compound & case & method & remark & calculated band-gap change ΔE$_{g}$ for jellium electron doping of the pure host to the same carrier concentration [eV] & increase in the absorption threshold energy on adding the same number of electrons to the undoped host in jellium [eV] & electron effective mass from the plasma frequency (undoped host in jellium, same n) [m_e] & bare plasma energy of the jellium-doped host at the same electron density [eV] \\
\hline
Sb-doped Zn$_{2}$SnO$_{4}$ (P$_{4122}$), 6.25% Sb_Zn, 1.5×10²¹ cm⁻³ & dopants: neutral and periodic, site neighbors: 4 O, lattice: undoped r2SCAN, site symmetry: 2, SOC: off & TASK on r2SCAN geometries & the same calculation in HSE06 missed its lab check & -0.055 & 1.244 & 0.481 & 2.10 \\